Calculated properties

r²SCAN run on delta-WN finished: mass that the first step takes up as Ni = 29.7 %